We ran PET-OMat-S (machine-learned potential) on monoclinic Ni₂Ag₂Cu₃Al₃ in Cm, no. 8 (at 12 gigapascals) and found that its volume per atom is 13.0 Å³/atom. When orthorhombic Ti₂MoWAg₆Al₆ in Fmmm, no. 69 (uniaxial strain ε = +1.2% along [010]) is calculated with r²SCAN (remark: doubtful: it relaxed to a cell whose proportions differ from the given one's by over 8%), the volume per atom is 16.1 Å³/atom.